BeCd₄Te₅ in Imm2 was studied in SevenNet-l3i5 (machine-learned potential), where its energy of formation equals -0.43 eV/atom.

Co₅Al in P6̄2m was studied in EAM (force field), where its lowest optical phonon at the zone centre (negative if imaginary) equals 133.0 cm⁻¹.

Cr on the vanadium site (Cr_V) in A15 trivanadium silicide in Pm3̄n (with 8.33% chromium) was studied in r²SCAN (remark: doubtful: the cells may differ in a second way, such as a distortion that only some of them made, so their differences needn't come from the stated change), where its mean distance from the doped site to its 14 nearest neighbours equals 2.695 Å.

A neutral Ta vacancy (next to 3 Al, 12 Cr and 1 Ta) in HfTa2Cr8Al in P3m1 (36-atom cell) was studied in PBEsol, where its density of states within about 0.4 eV of the Fermi level equals 0.925 states/eV per atom.